Calculated properties

At the DFT (r2SCAN) level, CaSi7N10 (Pc, No. 7) shows a longitudinal piezoelectric e constant maximised over direction of 1.55 C m⁻², a longitudinal piezoelectric d constant maximised over direction of 9.6 pC/N, a largest shear piezoelectric strain coefficient of 25.6 pC/N, a hydrostatic piezoelectric strain coefficient (magnitude) of 4.5 pC/N, an effective g33 along the optimum direction of 71.2 mV m/N and a max. thickness-mode k² of 7.6 %.
At the DFT (r2SCAN) level, Ag2CdGeS4 (Pna21) shows a longitudinal piezoelectric e constant maximised over direction of 0.41 C m⁻², a longitudinal piezoelectric d constant maximised over direction of 9.1 pC/N, a largest shear piezoelectric strain coefficient of 15.7 pC/N, a hydrostatic piezoelectric strain coefficient (magnitude) of 1.2 pC/N, an effective g33 along the optimum direction of 102 mV m/N and a max. thickness-mode k² of 2.0 %.
At the r2SCAN+U and HSE06 level, CaY3Ti4O12 (P1, No. 1) shows a longitudinal piezoelectric e constant maximised over direction of 0.54 C m⁻², a longitudinal piezoelectric d constant maximised over direction of 2.4 pC/N, a largest shear piezoelectric strain coefficient of 3.7 pC/N, a hydrostatic piezoelectric strain coefficient (magnitude) of 1.1 pC/N, an effective g33 along the optimum direction of 10.9 mV m/N and a max. thickness-mode k² of 0.4 %.
According to r2SCAN+rVV10 and r2SCAN, MgAl2Te3Se (P1) has a longitudinal piezoelectric e constant maximised over direction of 0.17 C m⁻², a longitudinal piezoelectric d constant maximised over direction of 3.6 pC/N, a largest shear piezoelectric strain coefficient of 7.1 pC/N, a hydrostatic piezoelectric strain coefficient (magnitude) of 0.3 pC/N, an effective g33 along the optimum direction of 49.2 mV m/N and a max. thickness-mode k² of 0.6 %.
According to r2SCAN and HSE06, Ag2MnGeS4 (I-4, No. 82) has a longitudinal piezoelectric e constant maximised over direction of 0.32 C m⁻², a longitudinal piezoelectric d constant maximised over direction of 8.2 pC/N, a largest shear piezoelectric strain coefficient of 18.6 pC/N, a hydrostatic piezoelectric strain coefficient (magnitude) of 0.0 pC/N, an effective g33 along the optimum direction of 105 mV m/N and a max. thickness-mode k² of 1.5 %.
At the r2SCAN+rVV10 and r2SCAN level, ZnIn3AsSe4 (P1, No. 1) shows a longitudinal piezoelectric e constant maximised over direction of 0.23 C m⁻², a longitudinal piezoelectric d constant maximised over direction of 3.9 pC/N, a largest shear piezoelectric strain coefficient of 6.3 pC/N, a hydrostatic piezoelectric strain coefficient (magnitude) of 1.4 pC/N, an effective g33 along the optimum direction of 40.2 mV m/N and a max. thickness-mode k² of 0.7 %.
At the r2SCAN and HSE06 level, SnGeMoO6 (P42nm) shows a longitudinal piezoelectric e constant maximised over direction of 0.13 C m⁻², a longitudinal piezoelectric d constant maximised over direction of 0.3 pC/N, a largest shear piezoelectric strain coefficient of 1.0 pC/N, a hydrostatic piezoelectric strain coefficient (magnitude) of 0.2 pC/N, an effective g33 along the optimum direction of 2.5 mV m/N and a max. thickness-mode k² of 0.0 %.
At the DFT (r2SCAN) level, alpha-cristobalite gallium orthophosphate shows a longitudinal piezoelectric e constant maximised over direction of 0.27 C m⁻², a longitudinal piezoelectric d constant maximised over direction of 3.4 pC/N, a largest shear piezoelectric strain coefficient of 7.3 pC/N, a hydrostatic piezoelectric strain coefficient (magnitude) of 0.0 pC/N, an effective g33 along the optimum direction of 78.1 mV m/N and a max. thickness-mode k² of 2.8 %.
At the DFT (r2SCAN) level, BaSc2O(BO3)2 (R32, No. 155) shows a longitudinal piezoelectric e constant maximised over direction of 0.29 C m⁻², a longitudinal piezoelectric d constant maximised over direction of 4.9 pC/N, a largest shear piezoelectric strain coefficient of 16.8 pC/N, a hydrostatic piezoelectric strain coefficient (magnitude) of 0.0 pC/N, an effective g33 along the optimum direction of 78.9 mV m/N and a max. thickness-mode k² of 1.2 %.
At the DFT (r2SCAN) level, Ag2BeSiS4 (I-4, No. 82) shows a longitudinal piezoelectric e constant maximised over direction of 0.27 C m⁻², a longitudinal piezoelectric d constant maximised over direction of 5.5 pC/N, a largest shear piezoelectric strain coefficient of 13.3 pC/N, a hydrostatic piezoelectric strain coefficient (magnitude) of 0.0 pC/N, an effective g33 along the optimum direction of 70.6 mV m/N and a max. thickness-mode k² of 0.8 %.
According to PBEsol+U, α-copper(II) pyrovanadate has a longitudinal piezoelectric e constant maximised over direction of 0.51 C m⁻², a longitudinal piezoelectric d constant maximised over direction of 6.7 pC/N, a largest shear piezoelectric strain coefficient of 27.0 pC/N, a hydrostatic piezoelectric strain coefficient (magnitude) of 2.6 pC/N, an effective g33 along the optimum direction of 63.4 mV m/N and a max. thickness-mode k² of 1.2 %.
According to r2SCAN+U and HSE06, SrCaNiWO6 (Pc, No. 7) has a longitudinal piezoelectric e constant maximised over direction of 0.37 C m⁻², a longitudinal piezoelectric d constant maximised over direction of 2.3 pC/N, a largest shear piezoelectric strain coefficient of 3.5 pC/N, a hydrostatic piezoelectric strain coefficient (magnitude) of 0.4 pC/N, an effective g33 along the optimum direction of 14.5 mV m/N and a max. thickness-mode k² of 0.3 %.